DFT results

Calculations on the (010) Ta₃V₂Mo₃ surface [Immm] (4.5 Å thick layer) with r²SCAN yield a density of states N(E) averaged over approximately E_F ± 0.2 eV of 1.228 states/eV per atom.

With HSE03, we obtain for the (100) NiSn₄ surface [P4/nbm] (12.5 Å thick layer) a density of states N(E) averaged over approximately E_F ± 0.2 eV of 0.453 states/eV per atom.

With vdW-DF2, we obtain for AgCuNiSn [P21/m] a density of states N(E) averaged over approximately E_F ± 0.2 eV of 0.398 states/eV per atom.

Calculations on the (100) Ta₆Nb surface [C2/m] (15.4 Å thick layer) with r2SCAN+SOC yield a density of states N(E) averaged over approximately E_F ± 0.2 eV of 1.245 states/eV per atom.

With r²SCAN, we obtain for the (010) La₃Pt₂NiZnSn₂ surface [Amm2] (12.9 Å thick layer) a density of states N(E) averaged over approximately E_F ± 0.2 eV of 0.656 states/eV per atom.

With LDA, we obtain for a (110) slab of Mg₄In₃Ga₂ (film thickness ~8 Å, plane indexed on the ordered lattice, Al replacing the outermost In atoms) a density of states N(E) averaged over approximately E_F ± 0.2 eV of 0.322 states/eV per atom.

With PBEsol, we obtain for the (001) surface of La2NiAgZn [P21/m] (6.9 Å film) a density of states N(E) averaged over approximately E_F ± 0.2 eV of 0.922 states/eV per atom.

With HSE06, we obtain for a (110) slab of MgTiCuIn (~11 Å thick) a density of states N(E) averaged over approximately E_F ± 0.2 eV of 0.679 states/eV per atom.

With r2SCAN+rVV10, we obtain for the (10-10) surface of NiAs-type AlP [P63/mmc] (12.4 Å film) a density of states N(E) averaged over approximately E_F ± 0.2 eV of 0.138 states/eV per atom.

Calculations on the (100) surface of Ti7Rh [Immm] (7.7 Å film) with BEEF-vdW yield a density of states N(E) averaged over approximately E_F ± 0.2 eV of 1.506 states/eV per atom.

Calculations on the (110) surface of TiNbWAl [F-43m] (11.2 Å film) with vdW-DF3-opt2 yield a density of states N(E) averaged over approximately E_F ± 0.2 eV of 0.738 states/eV per atom.

Calculations on PdAg₄Zn₅ [P4/mmm] with r²SCAN yield a density of states N(E) averaged over approximately E_F ± 0.2 eV of 0.286 states/eV per atom.

With HSE06, we obtain for the (100) Mn₄GaAl₅ surface [C2/m] (17.7 Å thick layer) a density of states N(E) averaged over approximately E_F ± 0.2 eV of 0.349 states/eV per atom, a spin polarization near the Fermi level of -23.17 % and a maximum site-projected spin moment of 4.299 μB.

With HSE06, we obtain for the (110) Y₂AgSe surface [Cmcm] (11.7 Å thick layer) a density of states N(E) averaged over approximately E_F ± 0.2 eV of 0.541 states/eV per atom.

With HSE06, we obtain for the (001) anticotunnite Mg₂Si surface (16.0 Å thick layer) a density of states N(E) averaged over approximately E_F ± 0.2 eV of 0.110 states/eV per atom.

With SOGGA, we obtain for the (110) NbW₂Mo surface [Fm-3m] (11.2 Å thick layer) a density of states N(E) averaged over approximately E_F ± 0.2 eV of 0.706 states/eV per atom.

Calculations on the (010) CrRh₂ surface [Cmcm] (20.5 Å thick layer) with r2SCAN+rVV10 yield a density of states N(E) averaged over approximately E_F ± 0.2 eV of 1.107 states/eV per atom.

With r2SCAN+SOC, we obtain for the (110) ZrTiMoPd surface [F-43m] (9.1 Å thick layer) a density of states N(E) averaged over approximately E_F ± 0.2 eV of 0.767 states/eV per atom.

Calculations on V₂CoNi₂Si₄ [I4mm] with PBEsol yield a density of states N(E) averaged over approximately E_F ± 0.2 eV of 0.606 states/eV per atom, a Hill shear modulus of 54.83 GPa, a Young's modulus E in the Hill approximation of 149.4 GPa, a C11 of 279.9 GPa, a C12 of 118.6 GPa and a C13 of 139.1 GPa.

Calculations on the (110) FePt₄Zn surface [P4/mmm] (7.7 Å thick layer) with HSE06 yield a density of states N(E) averaged over approximately E_F ± 0.2 eV of 0.358 states/eV per atom, a spin polarization near the Fermi level of -2.04 % and a maximum site-projected spin moment of 3.743 μB.

Calculations on the (11-20) La₃P₂ surface [R-3m] (8.3 Å thick layer) with HSE06 yield a density of states N(E) averaged over approximately E_F ± 0.2 eV of 0.567 states/eV per atom.

With r²SCAN, we obtain for the (101) surface of Nb4GaSb2 [I4/mcm] (6.7 Å film) a density of states N(E) averaged over approximately E_F ± 0.2 eV of 0.809 states/eV per atom.

With r2SCAN+SOC, we obtain for the (110) Hf₂Pd₃Ag surface [P4mm] (4.8 Å thick layer) a density of states N(E) averaged over approximately E_F ± 0.2 eV of 0.598 states/eV per atom.

With HISS+SOC, we obtain for the (100) HfPd₂Cu surface [I4/mmm] (3.9 Å thick layer) (remark: doubtful) a density of states N(E) averaged over approximately E_F ± 0.2 eV of 0.645 states/eV per atom.

Calculations on the (0001) NiAl₆ surface [R-3] (11.2 Å thick layer) with r2SCAN+rVV10 (remark: doubtful) yield a density of states N(E) averaged over approximately E_F ± 0.2 eV of 0.374 states/eV per atom.

With HISS, we obtain for the (101) CrIr surface [P4/mmm] (8.6 Å thick layer) a density of states N(E) averaged over approximately E_F ± 0.2 eV of 0.545 states/eV per atom.

Calculations on a sheet of Mo2SeTe3 [Pm] (3 layers) with r2SCAN+D3(BJ) yield a density of states N(E) averaged over approximately E_F ± 0.2 eV of 0.226 states/eV per atom.

Calculations on the (11-20) Ag₄CuIn₃ surface [P3m1] (4.6 Å thick layer) with r²SCAN (remark: doubtful) yield a density of states N(E) averaged over approximately E_F ± 0.2 eV of 0.386 states/eV per atom.

Calculations on the (11-20) surface of AuIn4Sb [R-3m] (6.9 Å film) with r²SCAN yield a density of states N(E) averaged over approximately E_F ± 0.2 eV of 0.430 states/eV per atom.

With HSE06, we obtain for the (100) Zr₂Al₃ surface [Fdd2] (4.8 Å thick layer) a density of states N(E) averaged over approximately E_F ± 0.2 eV of 0.656 states/eV per atom.

With vdW-DF2, we obtain for the (100) BaCuSn₃ surface [I4mm] (9.8 Å thick layer) (remark: doubtful) a density of states N(E) averaged over approximately E_F ± 0.2 eV of 0.305 states/eV per atom.

With HSE06, we obtain for the (110) surface of MnRhSb [F-43m] (8.5 Å film) a density of states N(E) averaged over approximately E_F ± 0.2 eV of 0.434 states/eV per atom, a spin polarization near the Fermi level of 11.75 % and a maximum site-projected spin moment of 4.452 μB.